Calculated properties

1. β-Si3N4(10-10) with 4.5 surface NH2 and 4.5 surface NH species per square nanometre, reaction NH2* + H2S → SH* + NH3 (surface group's replacement), 1.32 nm² surface cell: ωB97M-V//r2SCAN+rVV10 with a CCSD(T) cluster correction (remark: not checked against measurements) binding energy before reaction (negative if bound) -0.38 eV, overall reaction energy, from separated reactants to separated products 0.27 eV, product-complex energy relative to the separated reactants (products adsorbed, not yet desorbed) -0.09 eV, desorption energy E_des (gaseous product) 0.37 eV
2. amorphous 3:1:2 indium-gallium-zinc oxide, Ga atom (bonded to 4 O; 3.51 Å from the defect) at interstitial H (charge +1; as a hydroxyl; nearest metals Ga at 2.7 Å, In at 2.8 Å, In at 2.8 Å, In at 2.8 Å and Zn at 2.9 Å): DFT-r2SCAN (remark: not checked against measurements; a learned potential made the glass; includes a lasting rearrangement of the glass; without the cell's charged background, about 0.2 eV higher per unit of positive charge; with the core hole its sign may differ) Ga 1s binding energy shift without final-state effects, relative to the Ga average in the defect-free film 0.50 eV, change in the atom's initial-state Ga 1s binding energy on introducing the defect -0.01 eV
3. gas-phase reaction Rh(CO)3(NO) → Rh(CO)2(NO) + CO: a collision-limit estimate on PBE0-D3(BJ) (remark: not checked against measurements) upper-limit estimate of log10(k_∞ / s⁻¹) at T = 200 °C 7.4, upper-limit estimate of log10(k_∞ / s⁻¹) at T = 300 °C 9.3, upper-limit estimate of log10(k_∞ / s⁻¹) at T = 400 °C 10.7
4. MoOCl4* dissociation to MoOCl3* and Cl* on Mo/Si-terminated t-MoSi2(110): rev-vdW-DF2 (remark: this method puts whole depositions too far uphill) reaction energy E_rxn, non-interacting separate adsorbates -0.75 eV
5. the gas-phase dissociative electron attachment e⁻ + HfMe(NMe2) → HfMe⁻ + NMe2: ωB97M-V//ωB97X-D3(BJ) (remark: not checked against measurements; the spin-orbit correction may lower a closed shell slightly too much) 0 K thermochemical threshold energy 3.95 eV
6. polar orthorhombic (Pca21) HfO2 with N on 3.12% of the anion sites and compensating vacancies on 1.56% of the O sites, (001) thin film biaxially strained by +2%, Hf32O61N2 simulation cell: DFT-r2SCAN (remark: not checked against measurements) unit-cell dimension a 5.347 angstrom, b 5.133 angstrom, lattice parameter c 5.022 angstrom
7. polar orthorhombic (Pca21) HfO2 with Y on 6.25% of the cation sites and compensating vacancies on 1.56% of the O sites, single-domain (111) epitaxial film at -1% in-plane biaxial strain, single Hf30Y2O63 SQS, 1 ∥ long axis, 3 ∥ polarization defined relative to the fluorite phase: DFT-r2SCAN (remark: not checked against measurements) e33 -1.24 C/m2, e31 -1.29 C/m2, e32 -1.35 C/m2, e15 -0.18 C/m2, e24 0.63 C/m2
8. a-Al2O3 with a surface OH coverage of 7.2 per nm², reaction [C5H7O2]* + HfCl4 → Cl* + [C5H7O2]HfCl3* at a full inhibitor layer of acetylacetone (enol) (bound by Hacac + OH* → C5H7O2* + H2O; 3.6 per nm²), 1.11 nm² supercell, gas pressure 10 Pa: transition-state theory on r2SCAN+rVV10 (remark: not checked against measurements; an unconfirmed saddle; one patch of a glass that a learned potential made; the slab has a lower form; with estimated vibrations) Arrhenius activation energy for reaction from the adsorbed state (250 °C) 1.40 eV, log10 of the first-order pre-exponential factor for reaction of the adsorbed species in s⁻¹ at 250 °C 13.1, log10 k_fwd (k_fwd in s⁻¹, adsorbed reactant) at 250 °C -0.4, log10 of the reaction probability per surface collision at 250 °C -2.8